DFT results

| compound | symmetry | case | functional | remark | result |
|---|---|---|---|---|---|
| PbF2 | Fm-3m | -2.4% biaxial strain in the (001) plane | PBEsol | doubtful | hole effective mass (harmonic mean over directions) 3.211 m0 |
| cristobalite-type boron phosphate | I-4 | +1.6% equibiaxial strain in (001) | mBJ | doubtful | hole effective mass (harmonic mean over directions) 5.080 m0 |
| ordered In0.6Ga0.4P | R3m | - | LDA | - | hole effective mass (harmonic mean over directions) 0.139 m0 |
| ZnPtF6 | R-3 | +0.5% [11-20] uniaxial strain | WC | doubtful | hole effective mass (harmonic mean over directions) 3.256 m0 |
| Li5PS4Cl2 | Amm2 | +0.75% [010] uniaxial strain | PBE | - | hole effective mass (harmonic mean over directions) 1.577 m0; strain energy 0.131 meV atom⁻¹; uniaxial normal stress (compression negative) 0.301 GPa |
| GeZrO4 | P-4m2 | - | PBE | doubtful | hole effective mass (harmonic mean over directions) 1.636 m0 |
| SnO2 | Pbcn | on the lattice of TiO2 | PBEsol | - | hole effective mass (harmonic mean over directions) 1.953 m0 |
| In3GaSe3S | P3m1 | - | PBE+D3(BJ) | - | hole effective mass (harmonic mean over directions) 0.149 m0; shear modulus (VRH average) 15.88 GPa; Young's modulus (Voigt–Reuss–Hill average) 40.13 GPa; elastic constant C11 70.99 GPa; elastic constant C12 22.96 GPa |
| tetragonal calcium titanium oxide perovskite | - | -3% [110] uniaxial strain | PBE | - | hole effective mass (harmonic mean over directions) 0.667 m0; strain energy 9.564 meV atom⁻¹; uniaxial normal stress (compression negative) -8.885 GPa |
| Pb3SnO4 | Pm | - | LDA | doubtful | hole effective mass (harmonic mean over directions) 1.002 m0 |
| In2GaAl2P5 | Cm | +0.75% biaxial strain in the (100) plane | PBEsol | - | hole effective mass (harmonic mean over directions) 0.250 m0; strain energy 1.122 meV atom⁻¹; average in-plane stress (σxx + σyy)/2 (tensile > 0) 1.111 GPa |
| Pb2HfTiO6 | P4/mmm | - | LDA | - | hole effective mass (harmonic mean over directions) 0.430 m0 |
| GaAl2N3 | C222 | P = 2.5 GPa | r2SCAN | - | hole effective mass (harmonic mean over directions) 0.640 m0 |
| AsAlO3 | R3m | - | PBE | - | hole effective mass (harmonic mean over directions) 1.446 m0; shear modulus (VRH average) 43.80 GPa; Young's modulus (Voigt–Reuss–Hill average) 115.0 GPa; elastic constant C11 247.5 GPa; elastic constant C12 106.8 GPa |
| AlTaO4 (aluminium tantalate) | C2/m | -3% equibiaxial strain in (001) | PBEsol | doubtful | hole effective mass (harmonic mean over directions) 2.401 m0 |
| HgInGaTe4 | I-4 | ε_biax = +2.25% in the (001) plane, all other strains zero | LDA | - | hole effective mass (harmonic mean over directions) 0.140 m0 |